Simulation summary

At the DFT (r2SCAN) level, N/Cu(100) (fcc) with one N adatom per cell (surface unit cell of area 102 Å²) shows a mean length of the Cu–N bonds joining the added atoms to the substrate of 1.96 angstrom.